DFT results

amorphous-phase Ga2O3, Ga atom (bonded to 4 O at 1.80 to 1.89 Å), quenched structure 4, no defects; r²SCAN with semicore states (remark: such values missed their lab check; a learned potential made the glass); quadrupole coupling C_Q of ⁷¹Ga: -12.2 MHz
a-InGaZnO4 (cooling rate 270 K/ps), Ga atom (bonded to 4 O at 1.82 to 1.86 Å), quenched structure 5, no defects; LAK on r²SCAN geometries (remark: such values missed their lab check; a learned potential made the glass); quadrupole coupling C_Q of ⁷¹Ga: 15.3 MHz
amorphous In-Ga-O with In:Ga = 1:5, Ga atom (bonded to 4 O; 3.37 Å from the defect) at interstitial H (charge -1; as a hydroxyl; nearest metals Ga at 2.5 Å, Ga at 2.5 Å, Ga at 2.7 Å, Ga at 3.0 Å and Ga at 3.1 Å); LAK on r²SCAN geometries (remark: such values missed their lab check; a learned potential made the glass; metals trap two of the electrons, and in HSE06 such forms are almost never as stable as charge +1; includes a lasting rearrangement of the glass); quadrupole coupling C_Q of ⁷¹Ga: -14.1 MHz
amorphous multicomponent oxide with In, Ga and Zn cations in a mole ratio of 2:2:1, Ga atom (neighbours O at 1.79, 1.87, 1.88 and 2.00 Å; nearest metal Ga at 2.84 Å; 3.25 Å from the defect) at interstitial H (charge +1; as a hydroxyl; nearest metals Ga at 2.3 Å, Zn at 2.5 Å, Zn at 2.9 Å, In at 3.0 Å and In at 3.1 Å); LAK on r²SCAN geometries (remark: such values missed their lab check; a learned potential made the glass); quadrupole coupling C_Q of ⁷¹Ga: 31.5 MHz; field-gradient asymmetry η: 0.81
amorphous multicomponent oxide with In, Ga and Zn cations in a mole ratio of 5:1:3, Ga atom (bonded to 4 O; 2.45 Å from the defect) at interstitial H (charge -1; as a hydroxyl; nearest metals Ga at 2.4 Å, Ga at 2.5 Å, In at 2.6 Å, Zn at 3.0 Å and In at 3.1 Å); r2SCAN (remark: such values missed their lab check; a learned potential made the glass; it may ionize in a larger cell; metals trap two of the electrons, and in HSE06 such forms are almost never as stable as charge +1; includes a lasting rearrangement of the glass; the sign means little, as η is near 1); quadrupole coupling C_Q of ⁷¹Ga: -16.3 MHz; field-gradient asymmetry η: 0.99
amorphous multicomponent oxide with In, Ga and Zn cations in a mole ratio of 2:1:2, Ga atom (bonded to 4 O at 1.83 to 1.88 Å), quenched structure 2, no defects; LAK on r²SCAN geometries (remark: such values missed their lab check; a learned potential made the glass); quadrupole coupling C_Q of ⁷¹Ga: 21.9 MHz
amorphous In-Ga-Zn oxide (In:Ga:Zn = 1:3:2), Ga atom (bonded to 4 O at 1.82 to 1.86 Å) (the 3rd highest in coupling of 3 such), defect-free, quenched sample 7; HSE06 on r²SCAN geometries (remark: such values missed their lab check; a learned potential made the glass; the sign means little, as η is near 1); quadrupole coupling C_Q of ⁷¹Ga: -15.0 MHz
amorphous In-Ga oxide (In:Ga = 1:2), Ga atom (bonded to 4 O; 3.31 Å from the defect) at an O vacancy holding one H (charge -1; as H on metal; the missing O was bonded to 4 Ga; nearest metals Ga at 1.7 Å, Ga at 2.0 Å, Ga at 2.2 Å, Ga at 2.2 Å and Ga at 3.3 Å); LAK on r²SCAN geometries (remark: such values missed their lab check; a learned potential made the glass; it may ionize in a larger cell; metals trap two of the electrons, and in HSE06 such forms are almost never as stable as charge +1); quadrupole coupling C_Q of ⁷¹Ga: 7.0 MHz
amorphous multicomponent oxide with In, Ga and Zn cations in a mole ratio of 1:1:2, Ga atom (bonded to 4 O; 3.40 Å from the defect) at an O vacancy (charge +2; the missing O was bonded to 1 In, 1 Ga and 2 Zn; nearest metals Zn at 2.4 Å, Zn at 2.4 Å, Ga at 2.6 Å, Zn at 3.3 Å and Ga at 3.4 Å); LAK on r²SCAN geometries (remark: such values missed their lab check; a learned potential made the glass; includes a lasting rearrangement of the glass); quadrupole coupling C_Q of ⁷¹Ga: 36.1 MHz
amorphous multicomponent oxide with In, Ga and Zn cations in a mole ratio of 2:1:1, Ga atom (bonded to 4 O at 1.78 to 1.91 Å), quenched structure 7, no defects; LAK on r²SCAN geometries (remark: such values missed their lab check; a learned potential made the glass; the sign means little, as η is near 1); quadrupole coupling C_Q of ⁷¹Ga: -17.5 MHz
amorphous In-Ga-O with In:Ga = 1:1, Ga atom (bonded to 5 O at 1.89 to 2.14 Å), quenched structure 4, no defects; r2SCAN (remark: such values missed their lab check; a learned potential made the glass); quadrupole coupling C_Q of ⁷¹Ga: -18.0 MHz; field-gradient asymmetry η: 0.68
amorphous multicomponent oxide with In, Ga and Zn cations in a mole ratio of 3:1:2, Ga atom (bonded to 6 O at 1.94 to 2.15 Å), quenched structure 2, no defects; HSE06 on r²SCAN geometries (remark: such values missed their lab check; a learned potential made the glass); quadrupole coupling C_Q of ⁷¹Ga: 19.1 MHz
amorphous Ga-Zn-O with Ga:Zn = 2:1, Ga atom (bonded to 4 O; 3.53 Å from the defect) at an O vacancy (charge +2; the missing O was bonded to 2 Ga and 2 Zn; nearest metals Ga at 1.8 Å, Zn at 2.3 Å, Zn at 2.6 Å, Ga at 2.6 Å and Zn at 3.0 Å); r2SCAN (remark: such values missed their lab check; a learned potential made the glass; includes a lasting rearrangement of the glass); quadrupole coupling C_Q of ⁷¹Ga: 22.6 MHz; field-gradient asymmetry η: 0.50
amorphous In-Ga-Zn oxide (In:Ga:Zn = 1:2:1), Ga atom (bonded to 4 O; to 5 O without the defect; 3.60 Å from the defect) at interstitial H (charge -1; as a hydroxyl; nearest metals Zn at 2.5 Å, Zn at 2.5 Å, Zn at 2.5 Å, Ga at 3.2 Å and Ga at 3.2 Å); HSE06 on r²SCAN geometries (remark: such values missed their lab check; a learned potential made the glass; metals trap two of the electrons, and in HSE06 such forms are almost never as stable as charge +1; includes a lasting rearrangement of the glass); quadrupole coupling C_Q of ⁷¹Ga: 23.6 MHz